First-principles data

When Ca4Sn2N in No. 141 is calculated with PET-OMAD-S (machine-learned potential), the E_f is -0.8 eV per atom. We ran PET-OMat-S (machine-learned potential) on TiWSi4 in No. 12 and found that its E_f is -0.3 eV per atom. We ran PBEsol on In4GaAs3Sb2 in R3m and found that its E_f is -0.1 eV per atom. When Pb5SSe2Te2 in C2/m is calculated with HSE06 (remark: doubtful: it includes the strain energy of another functional's geometry), the E_f is -0.5 eV per atom.